Formula & Space group & System & Functional & Remark & Ionization potential [eV] \\
\hline
Sn$_{2}$NiF$_{6}$ & No. 147 & 2D sheet, 1 layer thick & DFT-HSE06 & - & 7.70 \\
Rb2CdSbH & P21/m & (010) surface, 4.7 Å film & vdW-DF2 & - & 2.97 \\
SbSeCl & - & $\mathrm{Br_{Cl}}$ defect in a sheet, 1/12 substitution & r2SCAN+D3(BJ) & doubtful & 5.97 \\
HfS$_{2}$ & - & 2D sheet & TM & - & 6.50 \\
PbCd$_{2}$STe$_{2}$(11$\bar{2}$0) surface & No. 156 & thickness t = 11.7 Å & DFT (LDA) & - & 5.26 \\
CuGaTe$_{2}$(11$\bar{2}$0) surface & No. 156 & thickness t = 4.2 Å & DFT-HSE06 & doubtful: this k-mesh is coarse for a metal & 5.72 \\
HgNO$_{3}$I & No. 62 & 2D sheet, 1 layer thick & rVV10 & - & 6.62 \\
In$_{2}$Ga$_{2}$STe$_{3}$(11$\bar{2}$0) surface & No. 160 & thickness t = 4.1 Å & HISS & - & 5.68 \\
Mg5SSe4 & Immm & (010) surface, 8.1 Å film & DFT-HSE06 & - & 5.75 \\
Pb$_{4}$GeSe$_{5}$(1 0 0) surface & No. 79 & thickness t = 9.5 Å & DFT (LDA) & - & 4.96 \\
MgAs$_{2}$ & - & (001) surface slab, approx. thickness 8 Å, P instead of the outermost As & optB88-vdW & - & 4.59 \\
Ba$_{2}$CdP$_{2}$(1 0 0) surface & No. 36 & thickness t = 6.7 Å & DFT-PBEsol & - & 3.43 \\
Ag$_{2}$Cr$_{2}$SiS$_{6}$(0 1 0) surface & No. 12 & thickness t = 10.2 Å & DFT-HSE06 & not the ground state & 5.89 \\
GaAl$_{3}$P$_{2}$Sb$_{2}$(0 1 0) surface & No. 8 & thickness t = 6.2 Å & DFT-PBEsol & - & 5.24 \\
BaAlSiF & P4/nmm & (100) surface, 12.6 Å film & HSE12+SOC & - & 3.43 \\
GdSeO3Cl & Pnma & (010) surface, 7.0 Å film & DFT-HSE06 & - & 8.14 \\